DFT results

| Compound | Symmetry | Method | Result |
|---|---|---|---|
| CaMnNiAs2 | I-4m2 | r2SCAN | Im ε_inter at ħω = 3 eV 9.7; Im ε_inter at ħω = 5 eV 7.5 |
| monoclinic Au3Ag4Pd | C2/m, no. 12 | r2SCAN | Im ε_inter at ħω = 0.5 eV 50; Im ε_inter at ħω = 0.75 eV 16; Im ε_inter at ħω = 1 eV 11; Im ε_inter at ħω = 1.25 eV 8.7; Im ε_inter at ħω = 1.5 eV 9.2; Im ε_inter at ħω = 2 eV 7.6 |
| HfPdGa | P-62m | r2SCAN | Im ε_inter at ħω = 3 eV 16; Im ε_inter at ħω = 5 eV 11 |
| trigonal NiAg2O3 | P-3m1, no. 164 | r2SCAN+U | Im ε_inter at ħω = 0.5 eV 55; Im ε_inter at ħω = 0.75 eV 26; Im ε_inter at ħω = 1 eV 14; Im ε_inter at ħω = 1.25 eV 8.4; Im ε_inter at ħω = 1.5 eV 5.3; Im ε_inter at ħω = 2 eV 1.7 |
| Zn7Ga | I4/mmm | r2SCAN | Im ε_inter at ħω = 0.5 eV 155; Im ε_inter at ħω = 0.75 eV 44; Im ε_inter at ħω = 1 eV 18; Im ε_inter at ħω = 1.25 eV 9.9; Im ε_inter at ħω = 1.5 eV 6.1; Im ε_inter at ħω = 2 eV 4.7 |
| YNiBi | P63mc | r2SCAN | Im ε_inter at ħω = 3 eV 14; Im ε_inter at ħω = 5 eV 9.1 |
| Y8NiSn2 | C2/m | r2SCAN | Im ε_inter at ħω = 3 eV 11; Im ε_inter at ħω = 5 eV 5.9 |
| ScRh4ZnGa2 | P4/mmm | r2SCAN | Im ε_inter at ħω = 3 eV 15; Im ε_inter at ħω = 5 eV 9.4 |
| Ti2VNi12Al | P-6m2 | r2SCAN | Im ε_inter at ħω = 0.5 eV 42; Im ε_inter at ħω = 0.75 eV 47; Im ε_inter at ħω = 1 eV 45; Im ε_inter at ħω = 1.25 eV 51; Im ε_inter at ħω = 1.5 eV 57; Im ε_inter at ħω = 2 eV 40 |
| rhombohedral Sn6GaIn8 | R-3, no. 148 | r2SCAN | Im ε_inter at ħω = 3 eV 9.5; Im ε_inter at ħω = 5 eV 1.9 |
| rhombohedral Zn8RuSc3 | R3m, no. 160 | r2SCAN | Im ε_inter at ħω = 3 eV 15; Im ε_inter at ħω = 5 eV 11 |
| trigonal GaInNi4La2 | P-3m1, no. 164 | r2SCAN | Im ε_inter at ħω = 3 eV 11; Im ε_inter at ħω = 5 eV 7.1 |
| tetragonal Al2Ir2Ni2MnTi | P-4m2, no. 115 | r2SCAN | Im ε_inter at ħω = 0.5 eV 23; Im ε_inter at ħω = 0.75 eV 15; Im ε_inter at ħω = 1 eV 17; Im ε_inter at ħω = 1.25 eV 23; Im ε_inter at ħω = 1.5 eV 22; Im ε_inter at ħω = 2 eV 25 |
| hexagonal Ru2La2I | P6_3/mmc, no. 194 | r2SCAN+rVV10 | Im ε_inter at ħω = 3 eV 18; Im ε_inter at ħω = 5 eV 7.0 |
| tetragonal CoFe2Cr | P4/mmm, no. 123 | r2SCAN | Im ε_inter at ħω = 0.5 eV 14; Im ε_inter at ħω = 0.75 eV 16; Im ε_inter at ħω = 1 eV 15; Im ε_inter at ħω = 1.25 eV 30; Im ε_inter at ħω = 1.5 eV 46; Im ε_inter at ħω = 2 eV 41 |
| orthorhombic MoHfSi | Pnma, no. 62 | r2SCAN | Im ε_inter at ħω = 3 eV 17; Im ε_inter at ħω = 5 eV 10 |
| trigonal Au2CuY3 | P-3m1, no. 164 | r2SCAN | Im ε_inter at ħω = 3 eV 7.0; Im ε_inter at ħω = 5 eV 7.0 |
| hexagonal SrC8 | P6/mmm, no. 191 | r2SCAN | Im ε_inter at ħω = 0.5 eV 33; Im ε_inter at ħω = 0.75 eV 7.9; Im ε_inter at ħω = 1 eV 5.3; Im ε_inter at ħω = 1.25 eV 4.7; Im ε_inter at ħω = 1.5 eV 2.8; Im ε_inter at ħω = 2 eV 1.5 |
| tetragonal SnScY2C | P4/mmm, no. 123 | r2SCAN | Im ε_inter at ħω = 0.5 eV 0.33; Im ε_inter at ħω = 0.75 eV 4.7; Im ε_inter at ħω = 1 eV 11; Im ε_inter at ħω = 1.25 eV 21; Im ε_inter at ħω = 1.5 eV 14; Im ε_inter at ħω = 2 eV 16 |
| MgAgZn3 | P21/m | r2SCAN | Im ε_inter at ħω = 3 eV 11; Im ε_inter at ħω = 5 eV 2.3 |
| Ta2PdS5 | C2/m | r2SCAN | Im ε_inter at ħω = 3 eV 8.0; Im ε_inter at ħω = 5 eV 9.0 |
| La8RhAg2 | C2/m | r2SCAN | Im ε_inter at ħω = 0.5 eV 93; Im ε_inter at ħω = 0.75 eV 63; Im ε_inter at ħω = 1 eV 48; Im ε_inter at ħω = 1.25 eV 37; Im ε_inter at ħω = 1.5 eV 29; Im ε_inter at ħω = 2 eV 18 |
| tetragonal In2AuY | P4/mmm, no. 123 | r2SCAN | Im ε_inter at ħω = 0.5 eV 31; Im ε_inter at ħω = 0.75 eV 36; Im ε_inter at ħω = 1 eV 30; Im ε_inter at ħω = 1.25 eV 29; Im ε_inter at ħω = 1.5 eV 33; Im ε_inter at ħω = 2 eV 24 |
| tetragonal SnAuBaGe2 | I4mm, no. 107 | r2SCAN | Im ε_inter at ħω = 3 eV 15; Im ε_inter at ħω = 5 eV 7.0 |